Computed values

4H-SiC:Be (P63mc, [Be] = 1.3×10²¹ cm⁻³, 2.78% of C sites), periodic neutral impurity centers of 3m symmetry, pseudo-cubic site with a first shell of 4 Si, pristine r2SCAN lattice vectors, non-SOC calculation | LAK on r2SCAN geometries (remark: not checked against measurements; another form is close in energy, and other methods may prefer it; the valence band edge is ill-defined) | calculated mean energy of the third-lowest minority-spin impurity band in the gap (above the valence band edge): 1.78 eV | calculated bottom of the third-lowest minority-spin impurity band in the gap (above the valence band edge): 1.46 eV | calculated top of the third-lowest minority-spin impurity band in the gap (above the valence band edge): 2.02 eV | filling of the third-lowest minority-spin impurity band in the gap: 0.0 % | share on Be of the third-lowest minority-spin impurity band in the gap: 26 % | share on Be's neighbors of the third-lowest minority-spin impurity band in the gap: 33 %